Computed values

Within PBEsol, a (101̄0)-oriented surface of Hf₂Co₃Al in P6₃/mmc, hexagonal (d_slab = 13.0 Å) is found to have an electronic DOS in a window of about ±0.2 eV centered on the Fermi energy of 0.951 states/eV per atom.

Within r2SCAN, a (001)-oriented surface of Mg₂YGa₄ in C2/c, monoclinic (d_slab = 8.6 Å) is found to have an electronic DOS in a window of about ±0.2 eV centered on the Fermi energy of 0.488 states/eV per atom.

A (101)-oriented surface of SrRu₂Ge₂ in I4/mmm, tetragonal (d_slab = 4.0 Å) was studied in PBEsol, where its electronic DOS in a window of about ±0.2 eV centered on the Fermi energy equals 0.948 states/eV per atom.

Within MVS, a (001)-oriented surface of Al₅S₈ in F4̄3m, cubic (d_slab = 14.7 Å) is found to have an electronic DOS in a window of about ±0.2 eV centered on the Fermi energy of 0.371 states/eV per atom.